* CoPS₄, 2D sheet: DFT-PBE electron affinity 4.88 eV
* BaNiF4 (space group Cmc21): optB88-vdW computed band gap 0.91 eV
* cubic ZnCNi₃ (space group Pm-3m), (001) biaxial strain, ε = +2%: DFT-PBE density of states within about 0.2 eV of the Fermi level 0.832 states/eV per atom, energy relative to the unstrained cell 8.929 meV/atom
* monoclinic ordered Ta₀.₂₅Nb₀.₇₅P (space group C2): PET-OMAD-S (machine-learned potential) formation energy -1.08 eV/atom
* low quartz (SiO₂), +1% (0001) biaxial strain, out-of-plane dimension fixed: DFT-PBEsol mean electron effective mass 0.50 m_e; vs experiment: SiO2 (amorphous): electron mass 0.5 m_e (film, tunnelling effective mass, thermally grown thin oxide, Fowler-Nordheim tunnelling)
* trigonal ordered MoS₁.₅Se₀.₅ (space group P-3m1): PBE+D3(BJ) mean electron effective mass 0.68 m_e
* cubic Laves phase CaPd₂: PET-OMat-S (machine-learned potential) shear modulus (Hill average) 35.73 GPa, Young's modulus (Hill average) 94.70 GPa, elastic constant C11 123.1 GPa, elastic constant C12 73.87 GPa, elastic constant C44 45.85 GPa, Poisson's ratio (Hill average) 0.325
* Li6NbAsO8 (space group P2), +3% uniaxial strain along [010], other dimensions held: vdW-DF-C09 (remark: doubtful) hole mass (harmonic mean over directions) 1.879 m_e
* monoclinic ordered CdS₀.₂₅Se₀.₅Te₀.₂₅ (space group Pm): PET-MAD-S 1.6 (machine-learned potential) bulk modulus 47 GPa
* rhombohedral Sc₆GaN₇ (space group R-3m): PET-OMAD-S+D3(BJ) (machine-learned potential) formation energy -1.95 eV/atom
* hexagonal Y₂AlAs₃ (space group P-6m2): DFT-PBEsol lattice constant a 3.924 Å, lattice constant c 10.10 Å, density 5.294 g/cm³, mean distance to the nearest neighbour 2.799 Å
* NbMoS₃Se, 2D sheet, εxx = +1.5%, other strain components zero, x ∥ shortest lattice vector: r2SCAN+rVV10 (remark: doubtful) work function 6.15 eV
* orthorhombic NdCo₃Si₂ (space group Imma): DFT-PBE lattice constant a 6.859 Å, lattice constant b 9.248 Å, lattice constant c 5.335 Å
* Ba2ZrTiO6 (space group P4/mmm), +1.5% shear strain between [001] and [100]: rigid-ion Morse (force field) energy relative to the unstrained cell 0.978 meV/atom, shear stress 1.518 GPa
* Ta3NbSe16I2 (space group F222), -1% uniaxial strain along [001]: PET-OMat-S+D3(BJ) (machine-learned potential) volume 25.1 Å³/atom
* PbSi2CGe2 (space group Imm2): TPSS formation energy 0.41 eV/atom